Calculated properties

According to HSE06, perovskite YScO3 (uniaxially strained by -3% along [001]) has an onset of strong absorption (10 per μm) of 6.661 eV, a reflectance at 589 nm of 11.25 %, a refractive index at 589 nm of 2.010, an extinction coefficient at 589 nm of 0.000, a refractive index at 193 nm of 2.671 and an extinction coefficient at 193 nm of 0.013.
At the PET-OMat-S (machine-learned potential) level, GeV2C2Sn (space group I-4m2) (remark: without LO-TO splitting) shows a top optical phonon of 601 cm⁻¹.
According to MACE-MPA-0 (machine-learned potential), tetragonal V2FePd5 intermetallic (space group P-4m2) (remark: without LO-TO splitting) has a top optical phonon of 202 cm⁻¹.
At the r2SCAN level, tetragonal YPd5Se (yttrium palladium selenide) (space group P4/mmm) (uniaxially strained by +3% along [001]) shows a mean transverse strain of -1.122 %.